Calculated properties

HSE06 hybrid DFT predicts that S_{C}–v_{C} in 4H-carborundum (4H polytype, charge +1, spin 1/2, on the hexagonal site of C and the quasi-cubic site of C, about Cs symmetry, nucleus: Si with 3 C at 1.88 to 1.91 Å, with the most spin, mean of 2 alike) (remark: the isotropic part lacks core polarization) has an isotropic ²⁹Si hyperfine coupling a of -222 MHz and an axial ²⁹Si hyperfine coupling b (A∥ = a + 2b) of -29.5 MHz.
DD-PBE0 on HSE06 geometries gives Au_{Si}–Ga_{Si} in diamond cubic elemental silicon [Fd-3m, no. 227] (charge 0, spin 1, about C3v symmetry, nucleus: Si with 4 Si at 2.35 to 2.36 Å, 5.94 Å from the atom with the most spin, mean of 6 alike) (remark: the ground state is unsure; the isotropic part lacks core polarization) an isotropic ²⁹Si hyperfine coupling a of -8.89 MHz and an axial ²⁹Si hyperfine coupling b (A∥ = a + 2b) of -2.19 MHz.
HSE06 hybrid DFT predicts that Hf_{Si}–O_{N} in β-trisilicon tetranitride (charge 0, spin 1/2, on the N site with 3 Si at a mean 1.73 Å, about Cs symmetry, nucleus: Si with 1 O at 1.70 Å and 3 N at 1.70 to 1.75 Å, 2.96 Å from the atom with the most spin) (remark: this charge is never the stable one; the isotropic part lacks core polarization) has an isotropic ²⁹Si hyperfine coupling a of -11.7 MHz and an axial ²⁹Si hyperfine coupling b (A∥ = a + 2b) of -0.65 MHz.